Calculated properties

DFT (r2SCAN) run on BNbNi (Cmcm) finished: one-dimensional rms displacement of Nb atoms at 0 K = 0.030 Å, one-dimensional rms displacement of Ni atoms at 0 K = 0.043 Å, one-dimensional rms displacement of B atoms at 0 K = 0.053 Å
DFT (r2SCAN) run on In₂O₆SnSr (R3̄), T/K = 300 finished: median group velocity of heat-carrying phonons along the direction of lowest thermal conductivity = 1.8 km s⁻¹, median lifetime of the phonons responsible for heat conduction along the hardest heat-flow direction = 18 ps
DFT (r2SCAN) run on CdO (I4/mcm) finished: F_vib including zero-point energy at 50 K = 44 meV atom⁻¹, F_vib including zero-point energy at 100 K = 41 meV atom⁻¹, F_vib including zero-point energy at 200 K = 25 meV atom⁻¹, F_vib including zero-point energy at 298 K = 0.0 meV atom⁻¹, F_vib including zero-point energy at 600 K = -117 meV atom⁻¹, F_vib including zero-point energy at 1000 K = -330 meV atom⁻¹
DFT (r2SCAN) run on BGaMg₂O₅ (Pbam) finished: isotropic average of the static dielectric tensor = 8.8, mean energy ⟨ħω⟩ of the polar phonon modes = 84 meV, average phonon energy = 60 meV